crystal; space group; system; measured; functional; Néel temperature by the force theorem [K]
Cr2S3; C2/m; transition: Néel; Cr2S3 (hexagonal): Néel temperature 125 K; PBE force theorem, Monte Carlo; 183